formula & symmetry & system & theory & remark & quadrupole interaction constant eQV_zz/h for zirconium-91 [MHz] & asymmetry parameter η & local spin population from Voronoi analysis [electrons] & atomic s spin population ρs (PAW sphere) [electrons] & site-projected net spin of p character (PAW sphere) [electrons] & integrated d spin density inside the atomic PAW sphere [electrons] \\
\hline
monoclinic ZrO2 & P21/c & La on Zr's site next to Ti on Zr's site, charge 0, spin 1/2, about C1 symmetry, nucleus: Zr with 7 O at 2.02 to 2.36 Å, 2.18 Å from the atom with the most spin & hybrid DFT (HSE06) & a lower, rearranged state exists & -41.2 & 0.25 & -0.016 & -0.003 & -0.001 & -0.012 \\